Computed values

## the gas-phase dissociation NbPhF4⁻ → NbPhF3 + F⁻
ωB97M-V//ωB97X-D3(BJ) results
remark: not checked against measurements
dissociation energy at 0 K: 3.95 eV

## the gas-phase dissociation Ni(allyl)(hfac)⁻ → Ni(hfac) + allyl⁻, hfac: hexafluoroacetylacetonato
ωB97M-V//ωB97X-D3(BJ) results
remark: not checked against measurements
dissociation energy at 0 K: 3.31 eV

## gas-phase dissociation Y(OH)(OEt)2⁻ → Y(OH)(OEt) + OEt⁻
ωB97M-V//ωB97X-D3(BJ) results
remark: not checked against measurements
dissociation energy at 0 K: 3.51 eV

## the gas-phase dissociation CrO2Et2⁺ (rearranged) → CrO2Et + C2H5⁺
ωB97M-V//ωB97X-D3(BJ) results
remark: not checked against measurements; unsure, as CCSD(T) disagrees; the double hybrid and the other functionals disagree
dissociation energy at 0 K: 2.11 eV

## gas-phase dissociation SeCl(OSiMe3)⁻ → Se(OSiMe3)⁻ + Cl
ωB97M-V//ωB97X-D3(BJ) results
remark: not checked against measurements
dissociation energy at 0 K: 2.44 eV

## gas-phase dissociation Nb(SiMe3)Cl4⁺ (rearranged) → Nb(SiMe3)Cl3⁺ + Cl
ωB97M-V//ωB97X-D3(BJ) results
remark: not checked against measurements; a ground state's spin is unsure
dissociation energy at 0 K: 3.87 eV

## gas-phase dissociation Ti(GeH3)(NMe2)3⁻ → Ti(NMe2)3⁻ + GeH3
ωB97M-V//ωB97X-D3(BJ) results
remark: not checked against measurements; a ground state's spin is unsure
dissociation energy at 0 K: 3.35 eV

## gas-phase dissociation MnCp(CO)(NH3)⁺ → Mn(CO)(NH3)⁺ + Cp
ωB97M-V//ωB97X-D3(BJ) results
remark: not checked against measurements; a ground state's spin is unsure
dissociation energy at 0 K: 3.38 eV

## gas-phase dissociation SeCl(OSiMe3)⁻ → SeCl + OSiMe3⁻
ωB97M-V//ωB97X-D3(BJ) results
remark: not checked against measurements
dissociation energy at 0 K: 1.74 eV

## gas-phase dissociation Mg(OiPr)2⁻ → Mg(OiPr) + OiPr⁻
ωB97M-V//ωB97X-D3(BJ) results
remark: not checked against measurements
dissociation energy at 0 K: 2.71 eV

## the gas-phase dissociation Mo(NH3)⁻ (in loosely held pieces) → Mo⁻ + NH3
ωB97M-V//ωB97X-D3(BJ) results
remark: not checked against measurements
dissociation energy at 0 K: 0.20 eV

## the gas-phase dissociation La(SiMe3)Cl2⁻ (rearranged) → LaCl2 + SiMe3⁻
ωB97M-V//ωB97X-D3(BJ) results
remark: not checked against measurements
dissociation energy at 0 K: 2.68 eV